Calculated properties

crystal & symmetry & functional & index of refraction for 589 nm light polarized perpendicular to the bc-plane & b-axis refractive index at 589 nm & refractive index for 589 nm light polarised parallel to the c-axis \\
\hline
monoclinic C$_{14}$H$_{14}$O$_{3}$ & P2$_{1}$, No. 4 & r²SCAN+rVV10 shifted to the HSE06 gap & 1.62 & 1.81 & 2.09 \\